Simulation summary

According to PBEsol, Bi substituting for Pb (site 3 of 3) in Mg3Pb3S5Se (P3m1) (1 in 12) (remark: doubtful) has a substitutional energy of 0.94 eV.
According to PBE, a (001) slab of AgP2 (silver diphosphide) (P21/c) (14.2 Å slab) has a conduction band minimum below the vacuum level of 4.96 eV.
At the rVV10 level, a 2D sheet of ordered FeS0.5Se0.5 (P21/m) (1-layer-thick film) (remark: doubtful) shows an E_form of -0.28 eV atom⁻¹.
At the HSE06@PBE level, the (11-20) B4 magnesium selenide surface (10.5 Å slab) shows an ionization energy of 6.83 eV.
According to PBE, ZrSe3 (P21/m) has a density of electronic states g(E) within roughly 0.2 eV on either side of the Fermi level of 0.101 states/eV per atom.
According to PBE, the (010) ordered Zr0.5Ti0.5S2 surface (P21/m) (3.7 Å slab) has an ionization energy of 6.34 eV.
According to PBE, W2VTiO10 (Pmm2) has a cell volume per atom of 12.3 Å³/atom.
At the AM05 level, the (100) Pb4InTe5 surface (I4/mmm) (9.0 Å slab) (remark: doubtful: the gap is so narrow that the bands may be crossed or inverted) shows a theoretical direct band gap of 0.115 eV.
According to PET-MAD-S 1.6 (machine-learned potential), the (110) ordered W0.5Mo0.5Si2 surface (Cmme) (3.9 Å slab) has an E_surf of 2.56 J m-2.
At the PBEsol level, ordered Sn0.25Si0.25Ge0.5 (Fmm2) (remark: doubtful: it includes the strain energy of another functional's geometry) shows a ΔH_mix relative to SnGe (Fmmm) and SiGe (Fmmm) of 25.12 meV atom⁻¹.
At the SevenNet-0+D3(BJ) (machine-learned potential) level, berndtite (stannic sulfide) (P-3m1) shows a cell volume per atom of 22.7 Å³/atom.
At the PBE level, a (11-20)-oriented slab of TaC (tantalum(IV) carbide) (t ≈ 8 Å, outermost Ta atoms replaced with W) shows a density of electronic states g(E) within roughly 0.2 eV on either side of the Fermi level of 0.596 states/eV per atom.
According to PBEsol, a substitutional Co impurity at the Os site in B2 OsZr (x_Co = 25%) has a density of electronic states g(E) within roughly 0.4 eV on either side of the Fermi level of 0.447 states/eV per atom, a spin polarisation near the Fermi level of 16.61 %, a net magnetic moment of the simulation cell (spin only) of 0.941 Bohr magnetons and a largest local spin magnetic moment μ_spin of 1.045 Bohr magnetons.
According to revPBE, the (110) Co4Fe surface (I4/mmm) (3.5 Å slab) has a work function Φ of 4.14 eV.
At the PBEsol level, the (100) surface of CaPd2Si2 (I4/mmm) (4.2 Å film) shows a work function Φ of 4.09 eV.
Measurements on MgO (Fm-3m) find an electron affinity of 1 eV. According to LAK, the (11-20) h-magnesium monoxide surface (P63/mmc) (7.0 Å slab) has a conduction band minimum below the vacuum level of 2.15 eV.